DFT results

1. α-AlF3(01-12) at its sixfold site, ligand transfer F* + Hacac → acac* + HF, which hands acac to a top Al atom (originally bonded to 6 F), 1.92 nm² cell: r²SCAN+rVV10 (remark: the product has a lower form) length of the new O-Al bond in the product 1.76 Å